Calculated properties

Hf3Sb in I-4 by r²SCAN → modulus of rigidity 56 GPa, Young's modulus E 147 GPa